Q: What does r2SCAN meta-GGA give for CoNiCu₄Al₄ (space group Cm) (+1% uniaxial strain along [001])?
A: The longest distance from Co to its first shell of neighbours is 2.740 Å and the mean transverse strain is -0.278 %.

Task: estimate the GGA-PBEsol result for Mn3Fe4Co (space group P2/m) (at 15 GPa).
Answer: longest distance from Co to its first shell of neighbours 2.383 Å and change in volume -5.656 %

Q: What does GGA-PBEsol give for La4CoAg2 (space group C2/m) (at 4 GPa)?
A: The longest distance from Co to its first shell of neighbours is 2.521 Å and the change in volume is -10.59 %.

Task: estimate the GGA-PBEsol result for CoPd (space group Pmma) (+1.5% biaxial strain in the (001) plane).
Answer: longest distance from Co to its first shell of neighbours 2.676 Å and strain normal to the (001) plane -1.323 %

Task: estimate the r2SCAN meta-GGA result for MoRu₄Co₃ (space group Cmm2).
Answer: longest distance from Co to its first shell of neighbours 2.715 Å

Task: estimate the r2SCAN meta-GGA result for ScTaCoSi2 (space group C2/m) (at 8 GPa).
Answer: longest distance from Co to its first shell of neighbours 2.273 Å and change in volume -4.044 %

Task: estimate the GGA-PBEsol result for CoPdNi3 (space group Imm2) (+1.2% uniaxial strain along [001]).
Answer: longest distance from Co to its first shell of neighbours 2.813 Å and mean transverse strain -0.398 %

Q: What does GGA-PBEsol give for MnCoB₂ (space group Pmc2₁)?
A: The longest distance from Co to its first shell of neighbours is 2.138 Å.

Q: What does r2SCAN meta-GGA give for Co₅Ni (space group Cmmm) (-0.8% uniaxial strain along [100])?
A: The longest distance from Co to its first shell of neighbours is 2.486 Å and the mean transverse strain is 0.324 %.

Q: What does r2SCAN meta-GGA give for Mn₃Fe₂Co₂ (space group Fmmm)?
A: The longest distance from Co to its first shell of neighbours is 2.981 Å.

Q: What does r2SCAN meta-GGA give for W₂Co₂NiRh (space group C2) (-1.6% biaxial strain in the (001) plane)?
A: The longest distance from Co to its first shell of neighbours is 2.663 Å and the strain normal to the (001) plane is 1.151 %.

Q: What does r2SCAN meta-GGA give for CoCu₁₁ (space group C2/m) (+4.5% biaxial strain in the (010) plane)?
A: The longest distance from Co to its first shell of neighbours is 2.649 Å and the strain normal to the (010) plane is -3.041 %.

Q: What does GGA-PBEsol give for CoPdNi (space group Imm2) (-1.6% biaxial strain in the (001) plane)?
A: The longest distance from Co to its first shell of neighbours is 2.807 Å and the strain normal to the (001) plane is 1.634 %.

Q: What does GGA-PBEsol give for FeCo₃Pt (space group P2₁/m) (+0.75% biaxial strain in the (001) plane)?
A: The longest distance from Co to its first shell of neighbours is 2.769 Å and the strain normal to the (001) plane is -0.797 %.

Task: estimate the GGA-PBEsol result for Co₂Ru₄Ni₆Cu₃ (space group C2/m) (-1.5% uniaxial strain along [010]).
Answer: longest distance from Co to its first shell of neighbours 2.566 Å and mean transverse strain 0.463 %

Task: estimate the r2SCAN meta-GGA result for Ti₅Co₂ (space group C2/c) (-2% uniaxial strain along [010]).
Answer: longest distance from Co to its first shell of neighbours 2.945 Å

Task: estimate the r2SCAN meta-GGA result for CoPd₅ (space group Cmmm).
Answer: longest distance from Co to its first shell of neighbours 2.733 Å

Task: estimate the r2SCAN meta-GGA result for CoNiSi₄ (space group Pmmn) (-3% biaxial strain in the (100) plane).
Answer: longest distance from Co to its first shell of neighbours 2.300 Å and strain normal to the (100) plane 2.251 %

Q: What does GGA-PBEsol give for Mn3Co2Ni7 (space group Pmmm) (-2.25% uniaxial strain along [100])?
A: The longest distance from Co to its first shell of neighbours is 2.502 Å and the mean transverse strain is 0.872 %.

Q: What does r2SCAN meta-GGA give for Zr₂CoSi₂ (space group C2/m) (-0.75% uniaxial strain along [001])?
A: The longest distance from Co to its first shell of neighbours is 2.399 Å and the mean transverse strain is 0.188 %.